{"formula": "methylated amorphous SiO2 (a model of SiOCH), with 2.8 Si-CH3 and 1.4 OH per nm², carrying the product of O-H* + Ru(acac)2(CO)2 → O-Ru(acac)(CO)2* + Hacac", "case": "H2 adsorbed, 1.45 nm² cell", "xc": "ωB97M-V//r2SCAN+rVV10", "remark": "not checked against measurements; one patch of a glass that a learned potential made; the slab may have a lower form", "molecular adsorption energy (negative if bound) [eV]": -0.53}
{"formula": "Cu (100), bare", "case": "bis(ethylcyclopentadienyl)ruthenium adsorbed on a full inhibitor layer of butanethiol (bound by BuSH → C4H9S* + ½ H2; 5.9 per nm²), less one molecule per cell,, 1.01 nm² cell", "xc": "optB88-vdW//r2SCAN+rVV10", "remark": "not checked against measurements; crowded by its periodic images; the reference layer relaxed to a lower form", "molecular adsorption energy (negative if bound) [eV]": -0.95}
{"formula": "aminated m-HfO2(001) with 3.8 bridging NH2/nm² and 3.8 bridging OH/nm²", "case": "reaction [C4H9S]* + HfCl4 → Cl* + [C4H9S]HfCl3 at a full inhibitor layer of butanethiol (bound by BuSH + NH2* → C4H9S* + NH3; 3.8 per nm²), 1.06 nm² cell, gas at 10 Pa", "xc": "transition-state theory on r2SCAN+rVV10", "remark": "not checked against measurements; from a constrained structure, not a true saddle; the constraint may raise the top; the slab has a lower form; with estimated vibrations", "log10 of the prefactor of the reaction from the adsorbed state in s⁻¹ (250 °C)": 11.8, "log10 of the rate constant of the reaction from the adsorbed state in s⁻¹ (250 °C)": 2.1}
{"formula": "bare TaN(100) (cubic, distorted)", "case": "reaction C4H10O3P* + H2O → BuPO3H2 + OH* at a full inhibitor layer of butylphosphonic acid (bound by BuPO3H2 → PC4H10O3* + ½ H2; 5.2 per nm²), 1.54 nm² cell", "xc": "optB88-vdW//r2SCAN+rVV10", "remark": "r2SCAN+rVV10 missed its lab check on layers' densities and losses; a structure isn't fully relaxed; its electronic state is in doubt; other bonds change too; the ideal slab's distortion is peculiar to this cell; the reference surface relaxed to a lower form", "reaction energy (from the separated reactants to the separated products) [eV]": 2.73, "desorption energy of the gaseous product [eV]": 2.66}
{"formula": "TiN(111) + 1 ML O (next-layer N sites) + 1/3 ML H (on O)", "case": "HfCl4 adsorbed on a full inhibitor layer of 3-hexyne (bound by hexyne + H* → C6H11*; 3.1 per nm²), 1.62 nm² cell", "xc": "rev-vdW-DF2//r2SCAN+rVV10", "remark": "not checked against measurements", "molecular adsorption energy (negative if bound) [eV]": -0.38}
{"formula": "Ru (0001), bare", "case": "reaction Ru(EtCp)2 → C14H17Ru* + H* (by C-H scission; Ru(EtCp)2 = bis(ethylcyclopentadienyl)ruthenium) at a full inhibitor layer of butylsilane (bound by SiH3(nBu) → SiC4H10* + H2; 6.3 per nm²), 1.57 nm² cell, gas at 10 Pa", "xc": "transition-state theory on r2SCAN+rVV10", "remark": "not checked against measurements; a surface atom is drawn up, over an unknown barrier; from a constrained structure, not a true saddle; the final products' energy is unknown; the reference layer relaxed to a lower form; with estimated vibrations", "log10 of the net rate per site in s⁻¹, ignoring competing reactions (150 °C)": -71.0, "log10 of the net rate per site in s⁻¹, ignoring competing reactions (250 °C)": -57.8, "log10 of the net rate per site in s⁻¹, ignoring competing reactions (350 °C)": -48.7}
{"formula": "W (110), bare", "case": "reaction HfCl4 → HfCl3* + Cl* at a full inhibitor layer of acetone (bound by acetone → C3H5O* + ½ H2; 4.7 per nm²), 1.48 nm² cell", "xc": "r2SCAN+rVV10", "reacting Hf-Cl distance at the transition state [Å]": 3.34, "reacting Cl-W distance at the transition state [Å]": 2.46}
{"formula": "RuO2 (110), bare", "case": "reaction HfCl4 → HfCl3* + Cl*, 1.18 nm² cell", "xc": "r2SCAN+rVV10", "remark": "this method missed its lab check on barriers; r2SCAN+rVV10's magnetism here may be an artefact", "activation barrier (from the adsorbed state) [eV]": 0.14, "transition-state energy (relative to the separated reactants) [eV]": -3.16}